Simulation summary

Crystal, System, Functional, Remark, Result
interstitial N at the metastable form of the coincidence interface of C54 TiSi2(001) with N-terminated wurtzite AlN(000-1), "most stable interstitial site, one solute atom per 0.79 nm², matched at 4:9 surface cells, rotated by 0.1°, AlN strained by 2.5% and 1.9%, with a the shortest axis and c the longest", r²SCAN, "not checked against measurements; an idealized interface, with no sites tried inside the AlN; the clean interface may be only metastable", "segregation energy from the TiSi2 lattice interior, interstitial reference site (negative = stable segregation) -2.60 eV"
interstitial C at the coincidence interface of C54 TiSi2(001) with Si-terminated 3C-SiC(111), "one solute atom per 0.59 nm², matched at 3:7 surface cells, rotated by 10.7°, SiC strained by 1.6% and 1%, with a the shortest axis and c the longest", RPBE, "not checked against measurements; an idealized interface, with no sites tried inside the SiC", "segregation energy for the energetically preferred site, interstitial solute in bulk TiSi2 as reference (negative = stable segregation) -1.79 eV"
C on an interstitial site at the (113) twin boundary in C54-structured TiSi2, "most stable interstitial site, one solute atom per 0.72 nm², with a the shortest axis and c the longest", r²SCAN, not checked against measurements, "segregation energy from the TiSi2 lattice interior, interstitial reference site (negative = stable segregation) -1.82 eV"
interstitial B at the coincidence interface of C54 TiSi2(001) with bcc Ta(110), "one solute atom per 1.18 nm², matched at 6:15 surface cells, rotated by 10.7°, Ta strained by 1.6% and 0.2%, with a the shortest axis and c the longest", RPBE, "not checked against measurements; an idealized interface, with no sites tried inside the Ta", "segregation energy for the energetically preferred site, interstitial solute in bulk TiSi2 as reference (negative = stable segregation) -1.04 eV"
interstitial F at the coincidence interface of C54 TiSi2(001) with Ru(0001), "one solute atom per 0.79 nm², matched at 1:3 surface cells, rotated by 29.9°, Ru strained by 2% and 1.4%, with a the shortest axis and c the longest", RPBE, "not checked against measurements; an idealized interface, with no sites tried inside the Ru", "segregation energy for the energetically preferred site, interstitial solute in bulk TiSi2 as reference (negative = stable segregation) -0.49 eV"
interstitial B at the coincidence interface of C54 TiSi2(001) with two sheets of graphene, "one solute atom per 0.59 nm², matched at 1:4 surface cells, rotated by 0.1°, graphene strained by -2.8% and -3.4%, with a the shortest axis and c the longest", RPBE+D4, "not checked against measurements; an idealized interface, with no sites tried inside the graphene", "segregation energy for the energetically preferred site, interstitial solute in bulk TiSi2 as reference (negative = stable segregation) 0.09 eV"